First-principles data

[mBEEF] YRhZn4 in F-43m, Sc substituting for Y, 1 in 4 (remark: doubtful: it includes the strain energy of another functional's geometry): substitution energy = 0.04 eV